crystal & space group & system & theory & result \\
\hline
cubic BeHg$_3$S$_4$ & P$\bar{4}$3m & - & PET-OMAD-S (machine-learned potential) & bulk modulus B$_0$ 66 GPa \\
rhombohedral Ni$_3$Cu$_2$ & R$\bar{3}$m & under 8 GPa & PBEsol+SOC & magnetic moment per atom 0.22 μB/atom \\